DFT results

Q: What does MACE-MPA-0 (machine-learned potential) give for rhombohedral Bi₂FeAlO₆ (R3) (+3% biaxial strain in the (0001) plane, other dimensions held) (remark: not the ground state)?
A: The strain energy is 20.91 meV atom⁻¹ and the ⟨σ∥⟩ (tension positive) is 8.480 GPa.

Q: What does DFT-PBE give for orthorhombic LiAgGeO₃ (Pmm2) (+0.5% uniaxial strain along [001])?
A: The strain energy is -0.047 meV atom⁻¹ and the σ (uniaxial, tension positive) is 0.090 GPa.

Task: estimate the DFT-PBEsol result for rhombohedral Li₄PCl (R-3m) (+1% biaxial strain in the (0001) plane).
Answer: strain energy 0.692 meV atom⁻¹ and ⟨σ∥⟩ (tension positive) 0.746 GPa

Q: What does DFT (r2SCAN) give for Zn2SSe (P3m1) (+2% biaxial strain in the (0001) plane, other dimensions held)?
A: The strain energy is 7.593 meV atom⁻¹ and the ⟨σ∥⟩ (tension positive) is 3.155 GPa.

Q: What does MACE-MPA-0 (machine-learned potential) give for Ba6SiGeO10 (I-42m) (+1% biaxial strain in the (110) plane, other dimensions held)?
A: The strain energy is 1.749 meV atom⁻¹ and the ⟨σ∥⟩ (tension positive) is 1.526 GPa.

Task: estimate the PET-MAD-S 1.6 (machine-learned potential) result for monoclinic RhPd₂ (C2/m) (-2.25% uniaxial strain along [100]).
Answer: strain energy 4.834 meV atom⁻¹ and σ (uniaxial, tension positive) -4.723 GPa

Task: estimate the GFN1-xTB (tight binding) result for trigonal Ge₅Si (P-3m1) (-3% biaxial strain in the (0001) plane, other dimensions held).
Answer: strain energy 24.65 meV atom⁻¹ and ⟨σ∥⟩ (tension positive) -5.915 GPa

Task: estimate the DFT-PBE result for Fe3PtNi3 (R3m) (+1.2% biaxial strain in the (0001) plane) (remark: doubtful).
Answer: strain energy 3.707 meV atom⁻¹

Task: estimate the PET-OMat-S (machine-learned potential) result for rhombohedral ordered InP₀.₅As₀.₅ (R3m) (-1.5% biaxial strain in the (0001) plane).
Answer: strain energy 4.441 meV atom⁻¹ and ⟨σ∥⟩ (tension positive) -1.762 GPa

Task: estimate the PET-OMat-S (machine-learned potential) result for B31 NiSi (-2% biaxial strain in the (001) plane).
Answer: strain energy 8.320 meV atom⁻¹ and ⟨σ∥⟩ (tension positive) -5.579 GPa

Q: What does r²SCAN+rVV10 give for tetragonal SrMoO₄ (+3% shear strain between [001] and [110])?
A: The strain energy is 1.526 meV atom⁻¹ and the shear stress σs is 1.133 GPa.

Task: estimate the GFN1-xTB (tight binding) result for monoclinic Co₃NiSi₈ (C2/m) (-0.5% biaxial strain in the (001) plane).
Answer: strain energy 0.318 meV atom⁻¹ and ⟨σ∥⟩ (tension positive) -0.774 GPa

Q: What does PET-OMat-S (machine-learned potential) give for trigonal CuGaS₂ (P3m1) (+2% biaxial strain in the (0001) plane)?
A: The strain energy is 7.003 meV atom⁻¹ and the ⟨σ∥⟩ (tension positive) is 2.770 GPa.

Q: What does PET-OMat-S (machine-learned potential) give for trigonal ordered Ge₀.₆₂₅Sn₀.₃₇₅ (P3m1) (-3.6% uniaxial strain along [0001])?
A: The strain energy is 11.37 meV atom⁻¹ and the σ (uniaxial, tension positive) is -3.499 GPa.

Task: estimate the MACE-MPA-0+D3(BJ) (machine-learned potential) result for ScIn2AlO6 (R3) (+1.2% biaxial strain in the (0001) plane).
Answer: strain energy 3.661 meV atom⁻¹ and ⟨σ∥⟩ (tension positive) 4.213 GPa

Task: estimate the DFT-PBE result for rock-salt TlBr (+2.4% uniaxial strain along [001]).
Answer: strain energy 1.963 meV atom⁻¹ and σ (uniaxial, tension positive) 0.641 GPa

Q: What does DFT-PBEsol give for monoclinic Sn₃GeSi₈ (Cm) (+1% uniaxial strain along [010])?
A: The strain energy is 0.996 meV atom⁻¹ and the σ (uniaxial, tension positive) is 1.254 GPa.

Task: estimate the Stillinger-Weber (force field) result for rhombohedral ordered Cd₀.₅Zn₀.₅Se₀.₅Te₀.₅ (R3m) (+1.5% uniaxial strain along [1-100], other dimensions held).
Answer: strain energy 1.714 meV atom⁻¹ and σ (uniaxial, tension positive) 1.290 GPa

Task: estimate the PET-OMat-S (machine-learned potential) result for trigonal ordered Sn₀.₇₅Si₀.₂₅ (P3m1) (-2.25% uniaxial strain along [0001], other dimensions held).
Answer: strain energy 4.573 meV atom⁻¹ and σ (uniaxial, tension positive) -2.072 GPa

Task: estimate the PBE+D3(BJ) result for rhombohedral NaBiS₂ (R-3m) (-0.5% biaxial strain in the (0001) plane).
Answer: strain energy 0.392 meV atom⁻¹ and ⟨σ∥⟩ (tension positive) -0.492 GPa

Q: What does Stillinger-Weber (force field) give for trigonal ordered Cd₀.₅Zn₀.₅S₀.₅Se₀.₅ (P3m1) (+3.6% uniaxial strain along [0001], other dimensions held)?
A: The strain energy is 11.58 meV atom⁻¹ and the σ (uniaxial, tension positive) is 4.282 GPa.

Q: What does MACE-MPA-0 (machine-learned potential) give for hexagonal La₅AgPb₃ (P6₃/mcm) (+2.4% biaxial strain in the (10-10) plane)?
A: The strain energy is 5.444 meV atom⁻¹ and the ⟨σ∥⟩ (tension positive) is 1.061 GPa.

Task: estimate the DFT-PBE result for Cs2IBr (Fm-3m) (+1.6% biaxial strain in the (001) plane).
Answer: strain energy 1.950 meV atom⁻¹ and ⟨σ∥⟩ (tension positive) 0.398 GPa

Q: What does PET-OMAD-S (machine-learned potential) give for AgInSe2 (P4/nmm) (+3% biaxial strain in the (001) plane, other dimensions held)?
A: The strain energy is 15.56 meV atom⁻¹ and the ⟨σ∥⟩ (tension positive) is 3.561 GPa.